{"formula": "low-density a-InGaZnO4 model with ρ = 5.24 g·cm⁻³", "case": "O atom (bonded to 2 In and 2 Zn; 3.53 Å from the defect) at an O vacancy holding one H (charge +1; as H on metal; the missing O was bonded to 1 In, 1 Ga and 1 Zn; nearest metals In at 2.1 Å, Zn at 2.4 Å, Ga at 3.3 Å, In at 3.5 Å and Zn at 3.7 Å)", "xc": "HSE06 on r2SCAN geometries", "remark": "such values missed their lab check; a learned potential made the glass; includes a lasting rearrangement of the glass", "quadrupole coupling C_Q of ¹⁷O [MHz]": -1.89}
{"formula": "a-InGaZnO (In:Ga:Zn = 1:3:6)", "case": "O atom (bonded to 1 In and 3 Zn; 3.24 Å from the defect) at an O vacancy holding one H (charge +1; as H on metal; the missing O was bonded to 1 In, 1 Ga and 1 Zn; nearest metals Ga at 2.0 Å, Zn at 2.3 Å, In at 2.7 Å, Zn at 3.3 Å and Zn at 3.5 Å)", "xc": "HSE06 on r2SCAN geometries", "remark": "such values missed their lab check; a learned potential made the glass; includes a lasting rearrangement of the glass", "quadrupole coupling C_Q of ¹⁷O [MHz]": 2.33}
{"formula": "non-crystalline Ga-Zn oxide of metal composition Ga:Zn = 2:1", "case": "O atom (bonded to 1 Ga and 2 Zn; 3.00 Å from the defect) at interstitial H (charge +1; as a hydroxyl; nearest metals Ga at 2.2 Å, Ga at 2.3 Å, Ga at 2.6 Å, Ga at 2.8 Å and Ga at 3.4 Å)", "xc": "LAK on r2SCAN geometries", "remark": "such values missed their lab check; a learned potential made the glass", "quadrupole coupling C_Q of ¹⁷O [MHz]": 4.81}
{"formula": "a-InGaZnO (In:Ga:Zn = 1:3:2)", "case": "O atom (bonded to 1 In and 2 Ga; 3.18 Å from the defect) at an O vacancy (charge +2; the missing O was bonded to 3 Ga; nearest metals Ga at 1.9 Å, Ga at 1.9 Å, Ga at 2.4 Å, Zn at 2.7 Å and Zn at 3.1 Å)", "xc": "DFT (r2SCAN)", "remark": "such values missed their lab check; a learned potential made the glass", "quadrupole coupling C_Q of ¹⁷O [MHz]": 5.74, "field-gradient asymmetry η": 0.37}
{"formula": "a-InGaZnO (In:Ga:Zn = 5:1:3)", "case": "O atom (bonded to 2 In and 1 Ga; 3.39 Å from the defect) at an O vacancy holding two H (charge +2; as one H on metal and a hydroxyl; the missing O was bonded to 3 In and 1 Zn; nearest metals In at 2.0 Å, In at 2.5 Å, In at 2.6 Å, Zn at 2.6 Å and In at 3.6 Å)", "xc": "DFT (r2SCAN)", "remark": "such values missed their lab check; a learned potential made the glass", "quadrupole coupling C_Q of ¹⁷O [MHz]": 4.74, "field-gradient asymmetry η": 0.79}
{"formula": "amorphous In-Ga-Zn oxide (In:Ga:Zn = 2:1:2)", "case": "O atom (bonded to 1 In, 1 Ga and 1 Zn at 1.86 to 2.18 Å), defect-free, quenched sample 4", "xc": "HSE06 on r2SCAN geometries", "remark": "such values missed their lab check; a learned potential made the glass", "quadrupole coupling C_Q of ¹⁷O [MHz]": 4.83}
{"formula": "a-InGaZnO (In:Ga:Zn = 3:2:1)", "case": "O atom (bonded to 3 Ga; 1.75 Å from the defect) at interstitial H (charge +1; as a hydroxyl; nearest metals In at 2.4 Å, In at 2.6 Å, Ga at 2.6 Å, Ga at 2.6 Å and Zn at 2.7 Å)", "xc": "DFT (r2SCAN)", "remark": "such values missed their lab check; a learned potential made the glass", "quadrupole coupling C_Q of ¹⁷O [MHz]": 4.72, "field-gradient asymmetry η": 0.42}
{"formula": "amorphous In-Ga oxide (In:Ga = 1:1)", "case": "O atom (neighbours Ga at 1.88 Å (which has 4 O), In at 2.06 Å (5 O), Ga at 2.17 Å (4 O); 2.84 Å from the defect) at an O vacancy holding one H (charge +1; as H on metal; the missing O was bonded to 1 In and 2 Ga; nearest metals Ga at 1.8 Å, Ga at 2.2 Å, In at 2.5 Å, Ga at 2.8 Å and In at 3.6 Å)", "xc": "DFT (r2SCAN)", "remark": "such values missed their lab check; a learned potential made the glass", "quadrupole coupling C_Q of ¹⁷O [MHz]": 5.43, "field-gradient asymmetry η": 0.63}